Simulation summary

Pt$_{4}$NiHg intermetallic in #123 | r²SCAN (remark: without LO-TO splitting) | highest optical phonon frequency at Γ: 238 cm-1